Calculated properties

Formula	Space group	Case	Method	Calculated band gap E_g [eV]	observed
RuCoSi2	#123	(110) surface plane, 4.1-Å-thick slab	DFT-PBEsol	0.00	-
Te7Se5	P1	-	PBE+D3(BJ)	0.00	-
TiGe2O6	#5	-	MS2	4.36	-
LiZnP	F-43m	-	DFT (LDA)	1.08	band gap 2.04 eV (half-Heusler)